First-principles data

Q: What does r2SCAN give for gold at the germanium position (AuGe) in Heusler Co₂FeGe (substitution level 1/8)?
A: The lattice constant a is 5.712 Å, the mean distance from the doped site to its 8 nearest neighbours is 2.573 Å and the change in volume per atom is 0.424 %.

Task: estimate the r2SCAN+D3(BJ) result for monoclinic Te₃Ti [P2₁/m, no. 11].
Answer: lattice constant a 5.863 Å, lattice constant b 3.748 Å, lattice constant c 9.977 Å, density 6.597 g/cm³, mean distance to the nearest neighbour 2.804 Å and mean distance from Ti to its 8 nearest neighbours 2.911 Å

Q: What does r2SCAN give for La2PAs [R-3m]?
A: The lattice constant a is 4.335 Å, the lattice constant c is 21.25 Å, the density is 5.528 g/cm³, the mean distance to the nearest neighbour is 3.055 Å and the shortest distance between two atoms is 3.044 Å.

Task: estimate the HSE06 result for Cl substituting for Mg in MgC2 [P42/mnm] (1 in 16).
Answer: lattice constant a 3.923 Å, lattice constant c 5.005 Å and change in volume per atom 0.897 %